Computed values

monoclinic fergusonite LuNbO<sub>4</sub>, (010) face, 16.2 Å film | HSE06 | surface energy per unit area 1.24 J/m²
ordered LaAs<sub>0.5</sub>Sb<sub>0.5</sub> (P4/mmm), (110) face, 9.4 Å film | PET-OMat-S (machine-learned potential) | surface energy per unit area 0.49 J/m²